Calculated properties

Re_4 on clean GaAs(110), best structure from the search, no reaction with the substrate by GGA-PBEsol (remark: the same calculation in r2SCAN+rVV10 missed its lab check; may include a change of the surface itself; rests on an intact structure that is metastable against reacting with the surface; the flat form isn't level) → binding energy per atom against isolated adatoms (positive if bound) 1.65 eV, energy per atom relative to the bulk metal 2.49 eV, binding energy per atom against free atoms (positive if bound) 6.30 eV, energy to split into adsorbed clusters of 2 and 2 atoms 3.64 eV
zircon-type hafnium silicate, V_Hf-H_i pair, net charge -1 e by r²SCAN (remark: such values missed their lab check, which had only other elements; the frozen core may make Hf's shifts 10 to 20% too large) → initial-state Hf 4f binding-energy shift from the perfect crystal (one atom 3.3 Å from the defect's centre) -0.52 eV, initial-state Hf 4f binding-energy shift from the perfect crystal (one atom 3.8 Å from the defect's centre) -0.55 eV
NH3-assisted hydrolysis of the Ge–Ge bond in the germanium cluster model GeH2(OH)-GeH3 in aqueous solution, with 3 extra explicit water molecules and 1 M etchant, via an associative route by ωB97M-V/C-PCM//B3LYP-D4 (remark: this method missed its lab check; in ωB97M-V/SMD it lies below a neighboring minimum, so is no barrier from that side) → Gibbs energy of the first transition state relative to the separated reactants (Ge-O forms and H transfer, 25 °C) 48.0 kJ/mol
gas–solid reaction 1 MoI4(g) + 10/3 SiH3CH3(g) → 1 MoSi2(s) + 4/3 SiI3CH3(g) + 4 H2(g) + 2 CH4(g) by optB88-vdW//rev-vdW-DF2 (remark: this method missed its lab check, putting depositions too far uphill) → electronic reaction energy -3.59 eV, reaction free energy with each gas at 1 bar (200 °C) -4.76 eV, reaction free energy with each gas at 1 bar (300 °C) -4.99 eV, reaction free energy with each gas at 1 bar (400 °C) -5.24 eV
antipolar orthorhombic (Pbca) ZrO2 doped with 6.25 cat.% Mg, charge-compensated by oxygen vacancies on 3.12% of the O sites, ε_xx = ε_yy = 0% referred to the polar phase's (001) plane, this phase's own lowest-energy orientation, one SQS realization, Zr30Mg2O62 by GGA-PBEsol (remark: not checked against measurements) → calculated band gap (counting any defect levels) 3.62 eV
amorphous In-Ga-Zn oxide (In:Ga:Zn = 3:1:1), O atom (neighbours Zn at 1.91 Å (which has 4 O), Zn at 1.97 Å (3 O), In at 2.04 Å (4 O); 2.39 Å from the defect) at an O vacancy (charge 0; the missing O was bonded to 2 In and 2 Zn; nearest metals Zn at 1.6 Å, Zn at 1.8 Å, In at 1.8 Å, In at 2.5 Å and Zn at 3.7 Å) by HSE06 on r2SCAN geometries (remark: such values missed their lab check; a learned potential made the glass) → quadrupole coupling C_Q of ¹⁷O 5.35 MHz, field-gradient asymmetry η 0.71
amorphous Ga-Zn oxide (Ga:Zn = 1:2), Zn atom (neighbours O at 1.91, 1.93, 2.11 and 2.48 Å; nearest metal Ga at 2.87 Å; 1.88 Å from the defect) at an O vacancy (charge +1; the missing O was bonded to 1 Ga and 2 Zn; nearest metals Ga at 1.6 Å, Zn at 1.9 Å, Zn at 2.1 Å, Ga at 2.9 Å and Zn at 3.4 Å) by HSE06 on r2SCAN geometries (remark: a learned potential made the glass; this form is never the stable one in HSE06) → net s spin on the atom (in its PAW sphere) 0.008 electrons, net p spin on the atom (in its PAW sphere) 0.026 electrons, net d spin on the atom (in its PAW sphere) 0.022 electrons
amorphous Si3N4 with 4.3 NH2 and 4.3 NH per nm², etch step (*N)2(*NH)Si(NH2) + HCl(g) → (*N)(*NH)SiCl(NH2) + *NH (HCl breaking the Si-N back bond (to *N)), at the Si that starts bonded to N at 1.71, N at 1.71, N at 1.81 and N at 1.85 Å, whose 1.85 Å bond breaks, 1.16 nm² cell by r2SCAN+rVV10 (remark: not checked against measurements; its edge-sharing tetrahedra may be unusually reactive; one patch of a glass that a learned potential made; one site of one small amorphous model; the surface is metastable, as it has a lower form) → reaction energy (from the separated reactants to the product) -1.81 eV
hydroxylated β-Ga2O3 substrate, (010) face, OH site density 5.8 nm^-2 (terminal) and 5.8 nm^-2 (bridging), reaction O-H* + Ga(tBu)3 → O-Ga(tBu)2* + isobutane (first ligand exchange), periodic surface cell, 1.37 nm² by RPBE//r2SCAN+rVV10 (remark: not checked against measurements) → adsorption energy before reaction (negative if bound) 0.93 eV, reaction energy (from the separated reactants to the separated products) -0.93 eV, reaction energy (from the separated reactants to the separated products, at the best site found) -1.30 eV, reaction energy (from the separated reactants to the adsorbed products, before desorption) -0.59 eV, desorption energy of the gaseous product -0.34 eV
adsorbate-free Ti(0001), N atom (in C6H12NSi2; bonded to 2 Si, and to 3 Ti of the surface) of reacted SiMe3(NHSiMe3) (split into C6H12NSi2 (on Ti) and 7 × H (on Ti)), adsorbed at an areal density of 0.84/nm² by PBEsol ΔSCF on r2SCAN+rVV10 geometries (remark: its lab check passed, but had no case like this; other products may be lower) → core-level N 1s binding energy (from the Fermi level, calibrated to one measured line) 397.51 eV
an intermediate of the gas-phase silylation Ir(acac)(CO)2 + Si2Cl6 → Ir(SiCl3)(CO)2 + SiCl3OC(CH3)(CHC(CH3)(O)), singlet, whose only reacting bonds are the old Ir-O and the new Ir-Si, off the path; acac: acetylacetonate by PW6B95-D3(BJ)//ωB97X-D3(BJ) (remark: not checked against measurements) → enthalpy at 298 K relative to the separated reactants -105.4 kJ/mol
gaseous Pt(OH)(Me-amd), name: (N,N'-dimethylacetamidinato)(hydroxo)platinum by r2SCAN-D4//ωB97X-D3(BJ) (remark: not checked against measurements) → vertical ionization energy 7.39 eV, adiabatic ionization energy 7.09 eV, vertical electron affinity 0.18 eV, adiabatic electron affinity (the anion is rearranged) 1.75 eV, anion vertical detachment energy (the anion is rearranged) 2.38 eV